Compound & Symmetry & Method & Result \\
\hline
monoclinic ordered MnGe$_{0.5}$Si$_{0.5}$ & P2$_{1}$, No. 4 & DFT-PBEsol & density ρ 7.40 g cm⁻³; formation energy with respect to competing phases 21 meV per atom; DOS at the Fermi level 0.57 per eV per atom \\
monoclinic CuNiFeKrS$_{4}$ & C2/m, No. 12 & r2SCAN+rVV10 & density ρ 4.09 g cm⁻³; formation energy with respect to competing phases 91 meV per atom; cohesive energy 3.65 eV per atom; DOS at the Fermi level 0.35 per eV per atom \\